Crystal  Space group  System  Theory  Remark  EA [eV]
Sb₆STe₈  -  neutral Te monovacancy (VTe) (site 2 of 3) in a sheet, 30-atom supercell  DFT-LDA  doubtful  4.60
ordered Mg₀.₄Zn₀.₆S  I4̄m2  (100)-oriented surface, 7.7-Å-thick slab  GAM  -  3.33
AcSCl  F4̄3m  (110)-oriented surface, 17.2-Å-thick slab  HISS  -  1.37
HoOH  F-43m  (110) surface, 3.7 Å film  BEEF-vdW  -  3.95
Li₂ThBr₆  P3̄1m  two-dimensional crystal, 2-layer slab  HSE06+D3(BJ)  -  2.81
Ga₃Al₂SbN₃As₃  P31m  (101̄0)-oriented surface, 15.4-Å-thick slab  DFT (PBEsol)  -  4.21
Ba₂MgAsSb  Cmc2₁  (100)-oriented surface, 7.1-Å-thick slab  r2SCAN meta-GGA  -  2.93
MoO2Cl2  -  sheet  r2SCAN meta-GGA  -  5.86
barium carbide  C2/c  (010)-oriented surface, 9.4-Å-thick slab  DFT (PBEsol)  -  2.04
AgHg₂BSe₄  I4̄  (100)-oriented surface, 14.4-Å-thick slab  DFT (PBEsol)  -  5.17
NaCd4As3  R-3m  (11-20) surface, 8.9 Å film  HSE06 hybrid DFT  -  4.13
KTlO  C2/m  (010)-oriented surface, 5.4-Å-thick slab  HSEsol  -  2.16
Hf₃S₂Se₂Te₂  C2  two-dimensional crystal, 2-layer slab  r2SCAN+D3(BJ)  -  4.94
ZnBi₂F₈  C2/m  (010)-oriented surface, 7.3-Å-thick slab  HSE06 hybrid DFT  -  2.66
barium chromate  Cmcm  (001)-oriented surface, 4.0-Å-thick slab  r2SCAN meta-GGA  -  3.95
Sr₂CoTcO₆  I4/m  (100)-oriented surface, 10.9-Å-thick slab  HSE06 hybrid DFT  not the ground state  4.29
In₂Ga₄Te₅Se  Cm  two-dimensional crystal, 2-layer slab  mTASK  doubtful  2.88
CsLuTe2  P63/mmc  (11-20) surface, 4.4 Å film  DFT (PBEsol)  -  2.73
β-UCdO₄  -  (010)-oriented surface, 14.1-Å-thick slab  HSE06 hybrid DFT  -  3.93
RbBrF₂  R3̄m  (112̄0)-oriented surface, 9.1-Å-thick slab  HSE12s  -  2.31
Si₃Ge₂Sn  I4̄m2  (100)-oriented surface, hydrogen-terminated film, 4.0 Å thick  HSE06 hybrid DFT  -  2.95
ordered Rb₀.₅K₀.₅SbS₂  C2  (100)-oriented surface, 19.0-Å-thick slab  HISS  -  2.76
AgBiF₄  P4/mmm  (101)-oriented surface, 13.0-Å-thick slab  r2SCAN meta-GGA  -  3.93
In2PAs  Pca21  (100) surface, 10.9 Å film  r2SCAN+rVV10  -  4.38